Calculated properties

Zr2CuB2 (Cmmm) by LDA => density of states N(E) averaged over approximately E$_F$ ± 0.2 eV 0.521 states/eV per atom
Ni$_4$Pt (I4/m), ε_[110] = -4.5%, uniaxial by BLYP => density of states N(E) averaged over approximately E$_F$ ± 0.2 eV 1.461 states/eV per atom, spin polarization ratio near the Fermi energy -71.36 %, maximum site-projected spin moment 0.636 μ_B
AuFe$_4$Zr (F$\bar{4}$3m), -1.5% biaxial strain parallel to (001), zero out-of-plane strain by PBEsol => density of states N(E) averaged over approximately E$_F$ ± 0.2 eV 1.035 states/eV per atom, spin polarization ratio near the Fermi energy -44.88 %, maximum site-projected spin moment 1.899 μ_B, energy relative to the unstrained structure 8.710 meV per atom, half-trace of the in-plane stress tensor (compression negative) -6.876 GPa
SrLaSb$_2$As$_2$ (Amm2) by r2SCAN (remark: doubtful) => density of states N(E) averaged over approximately E$_F$ ± 0.2 eV 0.275 states/eV per atom